Calculated properties

crystal  theory  remark  result
Ga0.3125Al0.6875N/Ga0.5625Al0.4375N interface on GaN(0001)  HSE06+SOC  -  band offset CBM(second layer) − CBM(first layer) -0.318 eV; calculated E_g(first layer) 4.447 eV; calculated E_g(second layer) 4.003 eV
AlAs/Al0.375Ga0.625As0.9375P0.0625 interface on GaAs(001)  HSE06+SOC  -  band offset CBM(second layer) − CBM(first layer) 0.232 eV; band offset VBM(first layer) − VBM(second layer) -0.345 eV; calculated E_g(first layer) 1.971 eV; calculated E_g(second layer) 1.858 eV
InAs/Ga0.25Al0.75Sb interface on InAs(110)  HSE06+SOC  -  band offset CBM(second layer) − CBM(first layer) 1.354 eV; band offset VBM(first layer) − VBM(second layer) -0.368 eV; calculated E_g(first layer) 0.300 eV; calculated E_g(second layer) 1.286 eV
β-Ga1.25Al0.75O3/β-Al0.75In0.5Ga0.75O3 interface on β-Ga2O3(−201)  a dielectric-dependent hybrid+SOC  -  band offset CBM(second layer) − CBM(first layer) -0.359 eV; calculated E_g(first layer) 5.731 eV; calculated E_g(second layer) 4.969 eV
AlAs/AlP on AlAs0.9375P0.0625(001)  HSE06+SOC  -  band offset CBM(second layer) − CBM(first layer) -0.430 eV; band offset VBM(first layer) − VBM(second layer) 0.338 eV; calculated E_g(first layer) 1.974 eV; calculated E_g(second layer) 1.882 eV
In0.9375Ga0.0625P/GaAs0.375Sb0.625 on In0.9375Ga0.0625P(001)  HSE06+SOC  -  band offset CBM(second layer) − CBM(first layer) 0.224 eV; band offset VBM(first layer) − VBM(second layer) -0.972 eV; calculated E_g(first layer) 1.412 eV; calculated E_g(second layer) 0.663 eV
InP0.375As0.625/Hg0.0625Cd0.9375S0.3125Se0.6875 interface on InAs(110)  HSE06+SOC  this method failed a lab check: barrier for electrons  band offset CBM(second layer) − CBM(first layer) 0.120 eV
β-Ga2O3/β-Ga0.75Al1.25O3 interface on β-Ga2O3(010)  a dielectric-dependent hybrid+SOC  -  band offset CBM(second layer) − CBM(first layer) 1.270 eV; calculated E_g(first layer) 5.041 eV; calculated E_g(second layer) 6.367 eV
In0.5Al0.5As/In0.8125Al0.1875P on InP(001)  HSE06+SOC  -  band offset CBM(second layer) − CBM(first layer) 0.025 eV; band offset VBM(first layer) − VBM(second layer) 0.221 eV; calculated E_g(first layer) 1.429 eV; calculated E_g(second layer) 1.676 eV
In0.9375Ga0.0625P/In0.5625Al0.4375As0.75P0.25 on In0.5Ga0.5As(001)  HSE06+SOC  -  band offset CBM(second layer) − CBM(first layer) 0.245 eV; band offset VBM(first layer) − VBM(second layer) -0.130 eV; calculated E_g(first layer) 1.393 eV; calculated E_g(second layer) 1.508 eV
Ga0.5Al0.5N/In0.3125Al0.5Ga0.1875N interface on GaN(0001)  HSE06+SOC  -  band offset CBM(second layer) − CBM(first layer) -0.996 eV; calculated E_g(first layer) 4.121 eV
Si0.84375Ge0.15625/Si0.96875Sn0.03125 on Si(110)  HSE06+SOC  -  band offset CBM(second layer) − CBM(first layer) -0.068 eV; band offset VBM(first layer) − VBM(second layer) 0.023 eV; calculated E_g(first layer) 0.993 eV; calculated E_g(second layer) 0.948 eV